tetragonal CuF₆HgRb₂ [I4/mmm]
functional: r2SCAN+U
sizes of spin moments (with spin-orbit coupling, Cu): 0.78 μB

trigonal CrLaO₆Sn [P3̄1c]
functional: r2SCAN+U
sizes of spin moments (with spin-orbit coupling, Cr): 1.04 μB
net spin moment (with spin-orbit coupling): 1.00 μB per formula unit

double perovskite Ca₂NiO₆W
functional: r2SCAN+U
sizes of spin moments (with spin-orbit coupling, Ni): 1.70 μB

monoclinic GaO₅PbPu [C2/c]
functional: r2SCAN+U
sizes of spin moments (with spin-orbit coupling, Pu): 2.59 μB
net spin moment (with spin-orbit coupling): 2.84 μB per formula unit

K3PaTi2Te6 [C2/m]
functional: r2SCAN+rVV10
sizes of spin moments (with spin-orbit coupling, Pa): 0.74 μB
sizes of spin moments (with spin-orbit coupling, Ti): 1.35 μB
net spin moment (with spin-orbit coupling): 3.93 μB per formula unit

orthorhombic Ag₂AuMn [Pmm2]
functional: DFT-r2SCAN
sizes of spin moments (with spin-orbit coupling, Mn): 4.22 μB

tetragonal F₅Fr₂Zn [P4/mmm]
functional: DFT-r2SCAN
sizes of spin moments (with spin-orbit coupling, Zn): 0.30 μB

La2U2Se7 [Imm2]
functional: r2SCAN+rVV10
sizes of spin moments (with spin-orbit coupling, U): 1.87 μB
net spin moment (with spin-orbit coupling): 3.80 μB per formula unit

triclinic CsF₈In₂W [P1̄]
functional: r2SCAN+U
sizes of spin moments (with spin-orbit coupling, W): 0.89 μB

UHfS4 [Imma]
functional: r2SCAN+rVV10
sizes of spin moments (with spin-orbit coupling, U): 1.75 μB
net spin moment (with spin-orbit coupling): 1.90 μB per formula unit

trigonal AgCl₆CrSn [P312]
functional: r2SCAN+U+rVV10
sizes of spin moments (with spin-orbit coupling, Cr): 2.78 μB

Ba3GaI2 [C2/m]
functional: r2SCAN+rVV10
sizes of spin moments (with spin-orbit coupling, Ga): 0.30 μB

CePuCl6 [P-6]
functional: r2SCAN+U
sizes of spin moments (with spin-orbit coupling, Ce): 0.98 μB
sizes of spin moments (with spin-orbit coupling, Pu): 4.63 μB
net spin moment (with spin-orbit coupling): 5.84 μB per formula unit

rhombohedral Mn₄SbSe₈ [R3̄m]
functional: DFT-r2SCAN
sizes of spin moments (with spin-orbit coupling, Se): 0.13 μB
net spin moment (with spin-orbit coupling): 15.01 μB per formula unit

orthorhombic CoPt₅V₄ [Pmmm]
functional: DFT-r2SCAN
sizes of spin moments (with spin-orbit coupling, V): 1.16 μB
sizes of spin moments (with spin-orbit coupling, Co): 1.92 μB

hexagonal As₂PtRb₅ [P6₃/mmc]
functional: r2SCAN+rVV10
sizes of spin moments (with spin-orbit coupling, Pt): 0.28 μB